First-principles data

AgAl(AsO$_4$)F in Pnna, #52, (100) surface by r2SCAN+rVV10 (remark: perhaps lowered by a distortion) -> surface energy γ 1.03 J m-2
ilmenite-type NiMnO$_3$, (0001) surface by r2SCAN+U -> surface energy γ 1.05 J m-2
Sr$_3$Ir$_2$O$_8$ in P2$_1$/m, #11, (101) surface by r²SCAN -> surface energy γ 0.64 J m-2
AgSe in R$\bar{3}$m, #166, (0001) surface by r²SCAN -> surface energy γ 0.10 J m-2
Y$_2$Ni$_2$O$_7$ in Fd$\bar{3}$m, #227, (211) surface, nonmagnetic calculation by r2SCAN+U -> surface energy γ 1.66 J m-2
Ti$_2$CoRu$_2$IrAl$_2$ in R3m, #160, (01$\bar{1}$8) surface, nonmagnetic calculation by r²SCAN (remark: may be polar) -> surface energy γ 2.80 J m-2
hydrogen bromide in Pnma, #62, (100) surface by r2SCAN+D4 -> surface energy γ 0.10 J m-2
Mg4Ta2WO12 in R-3, (10-17) surface by r²SCAN -> surface energy γ 1.13 J m-2
(C2H6)(CH4)(HCl)2(PClF2) in P1, (-111) surface by r2SCAN+rVV10 (remark: perhaps lowered by a distortion) -> surface energy γ 0.08 J m-2
Mo3B2 in P4/mbm, (301) surface by r²SCAN -> surface energy γ 3.11 J m-2
CoGaGe in F$\bar{4}$3m, #216, (110) surface, nonmagnetic calculation by r²SCAN -> surface energy γ 1.32 J m-2
Pt$_2$B in R$\bar{3}$m, #166, (01$\bar{1}$2) surface by r2SCAN+rVV10 -> surface energy γ 1.54 J m-2
vanadium dioxyfluoride in Pmmn, #59, (001) surface by r2SCAN+rVV10 -> surface energy γ 0.14 J m-2
Hf$_3$TaNi$_2$ in Fd$\bar{3}$m, #227, (110) surface, nonmagnetic calculation by r²SCAN -> surface energy γ 2.28 J m-2
LiSb$_2$ in Fm$\bar{3}$m, #225, (210) surface by r2SCAN+rVV10 (remark: perhaps lowered by a distortion) -> surface energy γ 0.36 J m-2
delta-WN in P-6m2, (0001) surface by r²SCAN -> surface energy γ 0.06 J m-2